First-principles data

bcc iron (at a pressure of 4 GPa) was studied in RPBE, where its N(E) within ~0.2 eV of EF equals 0.967 states/eV per atom, its average electron speed at the Fermi level equals 3.896 10⁵ m/s, its degree of spin polarisation around EF equals 44.37 %, its maximum local spin moment equals 2.225 Bohr magnetons, its Drude plasma energy ħω_p averaged over directions equals 6.618 eV and its ⟨ρλ⟩ (orientational average) equals 5.517 10⁻¹⁶ Ω m². In the lab, Fe (Im-3m) at ambient pressure shows a plasma energy of 3.94 eV (from infrared Drude fit, optical). In the lab, Fe (α, Im-3m) at ambient pressure shows an ordered moment of 2.175 μB (for Fe, 300 K, spin moment).

Within SCAN, orthorhombic platinum silicide (space group #62) is found to have a N(E) within ~0.2 eV of EF of 0.221 states/eV per atom.

A nanosheet of VSnS4 (+1% in-plane uniaxial strain perpendicular to the shortest lattice vector) was studied in DFT-PBEsol, where its N(E) within ~0.2 eV of EF equals 0.437 states/eV per atom, its degree of spin polarisation around EF equals 49.64 %, its maximum local spin moment equals 0.692 Bohr magnetons, its energy relative to the unstrained structure equals 0.800 meV atom⁻¹ and its in-plane uniaxial stress (+ tensile, − compressive) equals 0.708 N/m.

Zr2TiPdSi4 (space group #6) (biaxially strained by -3.6% in the (001) plane) was studied in DFT-PBEsol, where its N(E) within ~0.2 eV of EF equals 0.523 states/eV per atom.

zeta′-Au5Sn (-4.5% uniaxial deformation along [1-100]) was studied in WC, where its N(E) within ~0.2 eV of EF equals 0.267 states/eV per atom.

YHf2Nb (space group #25) (in the ScHf2Nb lattice) was studied in DFT-r2SCAN, where its N(E) within ~0.2 eV of EF equals 0.830 states/eV per atom and its average electron speed at the Fermi level equals 3.144 10⁵ m/s.

double perovskite BaLaMn2O6 (moments aligned ferromagnetically) was studied in DFT (LDA), where its N(E) within ~0.2 eV of EF equals 0.122 states/eV per atom, its degree of spin polarisation around EF equals 93.24 % and its maximum local spin moment equals 2.823 Bohr magnetons.

HfSi4Ge5 (space group #119) was studied in DFT-PBEsol, where its N(E) within ~0.2 eV of EF equals 0.238 states/eV per atom.

Os (space group P63/mmc) (at 5 GPa) was studied in DFT-PBE, where its N(E) within ~0.2 eV of EF equals 0.581 states/eV per atom and its average electron speed at the Fermi level equals 8.108 10⁵ m/s.

HgBa2CoO4 (space group #123) was studied in DFT-PBEsol, where its N(E) within ~0.2 eV of EF equals 0.358 states/eV per atom, its degree of spin polarisation around EF equals -51.40 % and its maximum local spin moment equals 1.599 Bohr magnetons.

TaNb2W4Al (space group P4/mmm) (+1.2% biaxial strain in the (110) plane) was studied in DFT-PBE, where its N(E) within ~0.2 eV of EF equals 0.899 states/eV per atom, its energy relative to the unstrained structure equals 4.325 meV atom⁻¹ and its average in-plane stress (tensile positive) equals 3.389 GPa.

Within DFT-PBE, TiNbSe4 (space group #187) is found to have a N(E) within ~0.2 eV of EF of 0.702 states/eV per atom.

Within vdW-DF-cx, bismuth monotelluride (space group #166) (biaxially strained by -0.5% in the (0001) plane) is found to have a N(E) within ~0.2 eV of EF of 0.635 states/eV per atom, an energy relative to the unstrained structure of 0.247 meV atom⁻¹ and an average in-plane stress (tensile positive) of -0.245 GPa.

AuAg2Bi2 (space group Cmce) (at 2 GPa) was studied in DFT-r2SCAN, where its N(E) within ~0.2 eV of EF equals 0.404 states/eV per atom.

Within rSCAN, VMo3N4 (space group #10) (in the NbMo3N4 lattice) is found to have a N(E) within ~0.2 eV of EF of 0.558 states/eV per atom.

Within PBE+D3(BJ), CdNSe3 (space group #12) (in the ZnNSe3 lattice) is found to have a N(E) within ~0.2 eV of EF of 0.309 states/eV per atom.

Ni4AgCuSn2 (space group #6) (shear strain of +1.5% between the [001] and [010] directions) was studied in DFT-r2SCAN, where its N(E) within ~0.2 eV of EF equals 0.570 states/eV per atom.

Within DFT-PBEsol, Fe2MnPd3Ni2 (space group Amm2) (remark: not the ground state) is found to have a N(E) within ~0.2 eV of EF of 0.946 states/eV per atom, a degree of spin polarisation around EF of -64.84 % and a maximum local spin moment of 3.472 Bohr magnetons.

Within rVV10, BiSbTe3 (space group #12) is found to have a N(E) within ~0.2 eV of EF of 0.082 states/eV per atom.

WSe3 (space group P4/nmm) was studied in DFT-PBE (remark: doubtful), where its N(E) within ~0.2 eV of EF equals 0.308 states/eV per atom.

Hf2P (space group #189) was studied in AM05, where its N(E) within ~0.2 eV of EF equals 0.649 states/eV per atom.

Within DFT-PBEsol, wurtzite manganese mononitride (biaxially strained by -1% in the (0001) plane) is found to have a N(E) within ~0.2 eV of EF of 0.820 states/eV per atom, an average electron speed at the Fermi level of 2.625 10⁵ m/s, a degree of spin polarisation around EF of -40.10 %, a maximum local spin moment of 1.260 Bohr magnetons, an energy relative to the unstrained structure of 1.580 meV atom⁻¹ and an average in-plane stress (tensile positive) of -2.579 GPa. Experiment gives unstrained MnN (θ, tetragonally distorted rocksalt, I4/mmm) an ordered moment of 3.3 μB (for Mn, 298 K, neutron powder diffraction).

Within rev-vdW-DF2, MnFeSe2 (space group P-4m2) is found to have a N(E) within ~0.2 eV of EF of 0.859 states/eV per atom, an average electron speed at the Fermi level of 2.407 10⁵ m/s, a degree of spin polarisation around EF of 7.02 % and a maximum local spin moment of 1.683 Bohr magnetons.

AgCu2Au (space group #156) (biaxially strained by +1.2% in the (10-10) plane) was studied in PW91, where its N(E) within ~0.2 eV of EF equals 0.292 states/eV per atom and its average electron speed at the Fermi level equals 11.24 10⁵ m/s.